Relaxed structures from a DFT study of C on N's site in InAl7N8 (Cm)

They can include metastable forms and reference structures, such as a clean host or a free molecule. Learned potentials proposed many of the starting structures, and made any amorphous part.

A periodic cell (Al28CIn4N31, charge +3), relaxed in DD-RSH-CAM with forces of up to 0.33 eV/Å left:
64
Lattice="-5.0701 6.3149 5.4776 5.0701 6.3149 -5.4776 -5.1002 6.3149 -5.4806" pbc="T T T"
Al 0.084 10.861 -8.365
N -0.724 9.489 -7.432
Al -2.581 12.63 -7.254
Al -2.611 9.532 -7.237
C -0.338 12.63 -7.199
Al -2.611 15.728 -7.237
In -5.055 6.315 -5.464
N -2.952 6.315 -5.47
Al -5.084 9.47 -5.485
In 0.01 9.524 -5.468
N 2.113 9.468 -5.451
In -5.097 12.63 -5.474
Al -5.084 15.789 -5.484
Al -0.009 6.315 -5.432
N 1.931 6.315 -5.446
N -3.169 9.472 -5.445
N -2.92 12.63 -5.389
N -3.169 15.788 -5.445
Al -0.693 12.63 -5.2
Al -2.474 7.906 -4.59
N -0.613 7.796 -4.481
Al 2.533 7.836 -4.523
N -5.768 8.03 -4.521
N -5.768 17.229 -4.52
N -5.663 10.936 -4.427
Al -2.636 10.969 -4.417
N -5.663 14.324 -4.427
Al -2.636 14.29 -4.417
N -0.778 11.063 -4.344
Al -4.986 8.083 -2.888
N -3.125 4.648 -2.815
N -3.125 7.982 -2.815
Al -0.031 4.758 -2.724
N 1.92 4.781 -2.687
N 1.92 7.849 -2.687
Al -0.031 7.871 -2.724
Al -0.018 11.052 -2.671
N -3.191 11.024 -2.628
Al -5.064 11.059 -2.642
Al -5.064 14.201 -2.642
N -3.191 14.235 -2.628
Al -2.672 6.315 -2.098
N -5.794 9.456 -1.955
N -0.782 6.315 -1.923
N -0.681 12.63 -1.932
Al -2.454 3.157 -1.806
N -0.554 3.182 -1.799
N -0.554 9.448 -1.799
Al -2.454 9.472 -1.805
Al -7.565 12.63 -1.809
N -5.666 12.63 -1.793
Al -2.57 12.63 -1.796
N -4.328 6.315 -0.937
In -5.06 9.421 0.01
N -2.957 9.476 0.026
Al -7.544 11.038 0.887
N -5.683 11.149 0.996
Al -2.537 11.109 0.954
N -5.848 7.881 1.134
Al -2.33 4.331 1.23
Al -2.331 8.299 1.23
N -3.154 4.725 2.802
Al -5.088 7.893 2.806
N -3.154 7.904 2.802

A periodic cell (Al28CIn4N31, charge +2, net moment 1 μB), relaxed in DD-RSH-CAM with forces of up to 0.12 eV/Å left:
64
Lattice="-5.0701 6.3149 5.4776 5.0701 6.3149 -5.4776 -5.1002 6.3149 -5.4806" pbc="T T T"
In -0.032 12.63 -10.939
Al -0.034 10.854 -8.265
Al -2.863 12.63 -7.609
N -0.746 9.428 -7.425
Al -2.636 9.466 -7.319
Al -2.636 15.793 -7.319
C -1.156 12.63 -6.697
N -2.544 12.63 -5.749
N -3.008 6.315 -5.48
N 1.909 6.315 -5.469
Al -5.115 9.491 -5.454
N -3.168 9.489 -5.465
In 0.007 9.473 -5.478
N 2.109 9.494 -5.499
Al -5.114 15.768 -5.454
N -3.167 15.77 -5.465
Al -0.058 6.315 -5.445
Al -2.57 7.882 -4.555
Al 2.515 7.919 -4.588
N -0.712 7.791 -4.494
N -5.775 8.015 -4.468
N -5.708 10.963 -4.473
Al -2.448 11.005 -4.539
N -5.707 14.297 -4.473
Al -2.448 14.255 -4.539
N -5.775 17.244 -4.468
N -0.609 11.103 -4.36
Al -0.086 4.707 -2.771
N 1.808 4.679 -2.822
Al -0.086 7.923 -2.771
N 1.808 7.951 -2.821
Al -5.104 8.09 -2.787
N -3.172 11.047 -2.761
N -3.172 14.212 -2.761
N -3.237 4.741 -2.71
N -3.237 7.889 -2.71
Al -5.086 11.072 -2.721
Al -5.086 14.187 -2.721
Al 0.008 11.051 -2.645
N -0.686 6.315 -1.987
N -5.816 9.517 -1.948
N -0.703 12.63 -1.93
Al -2.507 3.15 -1.833
N -0.6 3.169 -1.793
Al -2.618 6.315 -1.816
Al -2.507 9.48 -1.833
N -0.6 9.46 -1.792
Al -7.582 12.63 -1.823
N -5.663 12.63 -1.816
Al -2.589 12.63 -1.843
In -0.028 6.315 -0.037
In -5.063 9.472 -0.001
N -2.962 9.45 -0.022
N -3.108 6.315 0.054
Al -5.008 6.315 0.318
Al -2.554 11.025 0.89
Al -7.64 11.063 0.922
Al -2.517 4.723 0.97
Al -2.517 7.907 0.971
N -5.782 11.154 0.983
N -5.679 7.841 1.118
N -3.153 4.756 2.774
Al -5.061 7.894 2.833
N -3.153 7.874 2.774

A periodic cell (Al28CIn4N31, charge +1, net moment 2 μB), relaxed in DD-RSH-CAM:
64
Lattice="-5.0701 6.3149 5.4776 5.0701 6.3149 -5.4776 -5.1002 6.3149 -5.4806" pbc="T T T"
Al -0.002 10.895 -8.305
N -0.743 9.463 -7.434
Al -2.694 12.631 -7.356
Al -2.635 9.475 -7.305
Al -2.635 15.788 -7.305
C -0.571 12.632 -7.173
N -2.989 6.317 -5.473
N 1.916 6.316 -5.453
N -3.167 9.48 -5.453
In -0.005 9.493 -5.481
N 2.099 9.482 -5.471
N -2.977 12.631 -5.502
N -3.167 15.783 -5.453
Al -0.039 6.317 -5.443
N -0.671 7.794 -4.485
Al -2.539 7.89 -4.548
Al 2.527 7.901 -4.543
N -5.762 8.022 -4.508
N -5.735 10.941 -4.46
Al -2.536 11.055 -4.527
Al -2.536 14.207 -4.527
N -5.735 14.322 -4.46
N -5.762 17.241 -4.508
N -0.663 11.146 -4.422
Al -5.072 8.054 -2.828
N -3.196 4.721 -2.723
N 1.869 4.741 -2.737
Al -0.053 4.751 -2.742
N -3.197 7.913 -2.723
Al -0.053 7.882 -2.742
N 1.869 7.892 -2.737
N -3.187 11.037 -2.718
Al -5.097 11.057 -2.721
Al -0.018 11.06 -2.691
Al -5.097 14.206 -2.721
N -3.187 14.226 -2.719
N -0.727 6.317 -1.961
N -5.813 9.485 -1.956
N -0.714 12.632 -1.948
Al -2.504 3.149 -1.816
N -0.591 3.173 -1.816
Al -2.623 6.317 -1.812
Al -2.503 9.484 -1.816
N -0.59 9.46 -1.815
Al -7.593 12.632 -1.824
N -5.674 12.632 -1.813
Al -2.602 12.631 -1.827
Al -0.018 3.181 0.015
In -0.012 6.317 -0.001
In -5.075 9.455 -0.004
N -2.971 9.467 0.006
Al -0.017 9.453 0.015
In -10.159 12.632 -0.006
N -3.103 6.317 0.07
Al -5.024 6.317 0.209
Al -2.542 11.047 0.935
Al -7.609 11.058 0.929
Al -2.512 4.724 0.973
Al -2.512 7.91 0.973
N -5.741 11.154 0.992
N -5.733 7.802 1.056
N -3.171 4.752 2.774
Al -5.088 7.888 2.787
N -3.171 7.882 2.774
